Simulation summary

When Ag8Sc3 (C2/m, no. 12) is calculated with r2SCAN meta-GGA, the average Bader volume of Sc is 11.4 Å^3 and the average Bader volume of Ag is 20.7 Å^3.
We ran r2SCAN+rVV10 on C20H26N4O6S2 (P-1, no. 2) and found that its average Bader volume of C is 9.9 Å^3, its average Bader volume of H is 5.6 Å^3, its average Bader volume of O is 17.6 Å^3, its average Bader volume of N is 12.6 Å^3 and its average Bader volume of S is 17.0 Å^3.
When As2NiZr6 (P-62m, no. 189) is calculated with r2SCAN meta-GGA, the average Bader volume of Zr is 17.4 Å^3, the average Bader volume of Ni is 20.6 Å^3 and the average Bader volume of As is 25.2 Å^3.
When Ag5ZnGa (P4/mmm) is calculated with r2SCAN meta-GGA, the average Bader volume of Ag is 18.8 Å^3, the average Bader volume of Zn is 13.4 Å^3 and the average Bader volume of Ga is 15.9 Å^3.
We ran r2SCAN meta-GGA on CaInPtSn (C2/m, no. 12) and found that its average Bader volume of Ca is 14.2 Å^3, its average Bader volume of Pt is 27.4 Å^3, its average Bader volume of In is 24.2 Å^3 and its average Bader volume of Sn is 24.7 Å^3.
When LaRuSn2 (Cmcm) is calculated with r2SCAN meta-GGA, the average Bader volume of La is 22.9 Å^3, the average Bader volume of Ru is 22.0 Å^3 and the average Bader volume of Sn is 24.7 Å^3.
We ran r2SCAN meta-GGA on Hf3ZrAl8 (P3m1) and found that its average Bader volume of Hf is 17.7 Å^3, its average Bader volume of Zr is 16.9 Å^3 and its average Bader volume of Al is 17.1 Å^3.
When Al3RhSc4 (P4/mmm, no. 123) is calculated with r2SCAN meta-GGA, the average Bader volume of Sc is 11.9 Å^3, the average Bader volume of Rh is 25.4 Å^3 and the average Bader volume of Al is 25.1 Å^3.
When AsSb2Sn3 (I4/mmm, no. 139) is calculated with r2SCAN+rVV10, the average Bader volume of Sn is 24.2 Å^3, the average Bader volume of Sb is 30.5 Å^3 and the average Bader volume of As is 27.4 Å^3.
We ran r2SCAN meta-GGA on Fe8MgTa3 (P3m1, no. 156) and found that its average Bader volume of Mg is 5.2 Å^3, its average Bader volume of Ta is 15.9 Å^3 and its average Bader volume of Fe is 13.5 Å^3.
We ran r2SCAN meta-GGA on Ag9BaSr2 (R-3m, no. 166) and found that its average Bader volume of Ba is 27.1 Å^3, its average Bader volume of Sr is 20.4 Å^3 and its average Bader volume of Ag is 23.5 Å^3.
When Cl8Fe2Tl (C2/m, no. 12) is calculated with r2SCAN+U+rVV10, the average Bader volume of Tl is 22.8 Å^3, the average Bader volume of Fe is 11.3 Å^3 and the average Bader volume of Cl is 32.1 Å^3.
We ran r2SCAN meta-GGA on F4HgNa2 (I4_1/amd, no. 141) and found that its average Bader volume of Na is 7.8 Å^3, its average Bader volume of Hg is 17.8 Å^3 and its average Bader volume of F is 15.1 Å^3.
We ran r2SCAN meta-GGA on Ti3Ni2Si4 (C2/m) and found that its average Bader volume of Ti is 10.2 Å^3, its average Bader volume of Ni is 14.0 Å^3 and its average Bader volume of Si is 15.8 Å^3.
We ran r2SCAN+rVV10 on AuBr8Tl5 (I-4, no. 82) and found that its average Bader volume of Tl is 32.2 Å^3, its average Bader volume of Au is 23.1 Å^3 and its average Bader volume of Br is 34.1 Å^3.
When Ca3Ir (Cmcm, no. 63) is calculated with r2SCAN+rVV10, the average Bader volume of Ca is 19.8 Å^3 and the average Bader volume of Ir is 55.7 Å^3.
We ran r2SCAN meta-GGA on Mn2WGa (Fm-3m) and found that its average Bader volume of Mn is 11.8 Å^3, its average Bader volume of W is 18.5 Å^3 and its average Bader volume of Ga is 14.6 Å^3.
We ran r2SCAN+rVV10 on BaCs2Se4Th (P2/m, no. 10) and found that its average Bader volume of Cs is 40.4 Å^3, its average Bader volume of Ba is 28.0 Å^3, its average Bader volume of Th is 23.0 Å^3 and its average Bader volume of Se is 41.6 Å^3.
When AuBa2CaSr (P4/mmm, no. 123) is calculated with r2SCAN meta-GGA, the average Bader volume of Ba is 41.6 Å^3, the average Bader volume of Sr is 71.4 Å^3, the average Bader volume of Ca is 38.7 Å^3 and the average Bader volume of Au is 55.8 Å^3.
When LaZnAl (Ima2) is calculated with r2SCAN meta-GGA, the average Bader volume of La is 24.5 Å^3, the average Bader volume of Zn is 22.2 Å^3 and the average Bader volume of Al is 22.5 Å^3.
When IO6PbPd (C2, no. 5) is calculated with r2SCAN meta-GGA, the average Bader volume of Pb is 22.1 Å^3, the average Bader volume of Pd is 13.1 Å^3, the average Bader volume of I is 8.9 Å^3 and the average Bader volume of O is 14.4 Å^3.
We ran r2SCAN meta-GGA on Nb5VW4 (P4/mmm, no. 123) and found that its average Bader volume of Nb is 15.1 Å^3, its average Bader volume of V is 13.9 Å^3 and its average Bader volume of W is 19.5 Å^3.
We ran r2SCAN meta-GGA on BaSrAuGe2Si (Fmmm) and found that its average Bader volume of Ba is 27.0 Å^3, its average Bader volume of Sr is 20.4 Å^3, its average Bader volume of Au is 31.0 Å^3, its average Bader volume of Ge is 26.6 Å^3 and its average Bader volume of Si is 24.1 Å^3.
When Cu2La3Sn4 (C2/m, no. 12) is calculated with r2SCAN meta-GGA, the average Bader volume of La is 24.8 Å^3, the average Bader volume of Cu is 19.8 Å^3 and the average Bader volume of Sn is 31.7 Å^3.